First-principles data

Within OFR2, an O substitutional on F (OF) (site 5 of 6) in AuAs2F12 (space group #2) (sublattice concentration 1/24) (remark: doubtful: it includes the strain energy of another functional's geometry) is found to have a substitution energy of 1.49 eV. Y2Zr2O7 (space group #12) was studied in r2SCAN, where its cell volume per atom equals 16.3 Å^3/atom. Within LDA, a two-dimensional (2D) nanosheet of FeOCl-type ZrNCl (3-layer slab) is found to have a CBM effective mass of 0.32 mₑ. Within AM05, a Si substitutional on O (SiO) (site 1 of 2) in 6H-BaFeO3 (sublattice concentration 1/18) is found to have an electronic density of states near the Fermi level (within about 0.4 eV) of 0.469 states/eV per atom, a spin polarization around the Fermi energy of -32.05 %, a net μ_spin per cell of 19.87 μ_B and a largest atomic spin magnetic moment of 3.342 μ_B. Within r2SCAN, neutral Rh on the Ni site (RhNi) in YRh4NiGa2 (space group #123) (32 atoms/cell) is found to have an electronic density of states near the Fermi level (within about 0.4 eV) of 0.524 states/eV per atom, a spin polarization around the Fermi energy of -32.77 %, a net μ_spin per cell of 6.243 μ_B and a largest atomic spin magnetic moment of 1.042 μ_B. A (110)-oriented surface of CaLa3Pt2 (space group #26) (film thickness 13.0 Å) was studied in SG4, where its workfunction equals 2.54 eV. Within optB86b-vdW, a (110)-oriented surface of Ni3Fe (space group #123) (film thickness 7.0 Å) is found to have a total magnetic moment per atom of 1.16 μ_B/atom. Within HSE06, a (110)-oriented surface of Rb2IrO2F4 (space group #12) (film thickness 10.3 Å) (remark: doubtful: the cells may be in different spin or electronic states, so their differences needn't come from the stated change) is found to have a calculated band gap of 1.80 eV.